Simulation summary

When niobium vanadium boride (NbVB8) [C2/m] (under 3 GPa) is calculated with DFT (LDA), the density of states within about 0.2 eV of the Fermi energy is 0.321 states/eV per atom.
When lanthanum tantalum vanadium oxide (La2TaVO8) [I-4m2] is calculated with SCAN (remark: doubtful: it includes the strain energy of another functional's geometry), the mixing energy relative to LaVO4 and LaTaO4 in the I41/amd structure is 1.726 meV/atom.
When Sr4As2ClBr [P2/m] is calculated with PET-MAD-S 1.6 (machine-learned potential), the VRH shear modulus G is 20.62 GPa, the Hill-averaged Young's modulus is 50.43 GPa, the ν_H is 0.223, the polycrystalline P-wave velocity is 3.815 km s⁻¹, the isotropic aggregate V_S is 2.279 km s⁻¹ and the elastic-constant Debye temperature T_D is 236.1 K.
We ran r2SCAN+D3(BJ)-ATM on Zr2TaNbO8F2 [P2] (under biaxial strain of +1.5% in the (001) plane) and found that its calculated direct band gap is 3.696 eV.
We ran hybrid DFT (HSE06) on HfIrAl [F-43m] and found that its calculated band-gap energy is 0.00 eV.
We ran HISS on AgInTe2 [I-42d] (at 1 GPa) and found that its calculated direct band gap is 1.440 eV. Experiment gives AgInTe2 (I-42d) at ambient pressure a smallest direct gap of 1.12 eV (300 K, absorption).
When CuInSiS4 [I-4] is calculated with optB88-vdW, the heat of formation is -0.74 eV atom⁻¹.
When barium cadmium bismuth bromide (BaCdBiBr) [R-3m] is calculated with hybrid DFT (HSE06), the calculated direct band gap is 0.214 eV.
We ran DFT (PBEsol) on calcium lanthanum tantalum oxide (Ca2LaTaO6) [R-3] (under biaxial strain of -0.8% in the (0001) plane) and found that its V/N is 14.1 Å3/atom.
We ran SevenNet-l3i5 (machine-learned potential) on iron copper phosphide (FeCuP) [P4/nmm] and found that its V/N is 12.3 Å3/atom.
When BiAsSe3 [R3m] (under 3 GPa) is calculated with sX-LDA, the calculated direct band gap is 0.357 eV.
We ran DFT (LDA) on the Zr-Ru-Ni-Ga compound ZrRuNiGa [F-43m] and found that its V/N is 14.3 Å3/atom.
We ran AM05 on the Ba-Mg-Au-Al compound BaMgAu2Al2 [P-3m1] and found that its lowest zone-centre optic mode frequency (negative when imaginary) is 61.37 cm-1.
We ran SevenNet-l3i5 (machine-learned potential) on thallium tantalum fluoride (TlTaF6) [R-3m] and found that its lowest zone-centre optic mode frequency (negative when imaginary) is -26.51 cm-1.
We ran HISS+SOC on the La-Ag-Al compound LaAgAl6 [P4/mmm] (at the lattice parameters of SrAgAl6) and found that its density of states within about 0.2 eV of the Fermi energy is 0.206 states/eV per atom.
We ran SG4 on LaPd4Al3 [R-3m] and found that its heat of formation is -0.85 eV atom⁻¹.